First-principles data

| Formula | Symmetry | Theory | Computed energy gap [eV] |
|---|---|---|---|
| tetragonal Nb2MoRh | P42/mmc, no. 131 | GGA-PBE | 0.00 |
| InGaIr2S6 | Fdd2 | HSE | 1.79 |
| ThPO3F3 | Cc | HSE | 7.47 |
| RbLiPt | P63/mmc | r²SCAN | 0.69 |